First-principles data

* SnSi3O8 [C2]: rigid-ion Morse (force field) volume 15 Å³ per atom
* Nb3VSe4Te4 [P3m1]: DFT-PBEsol (remark: doubtful) density of states within about 0.4 eV of the Fermi level 0.722 states/eV per atom, spin polarisation near the Fermi level -3.66 %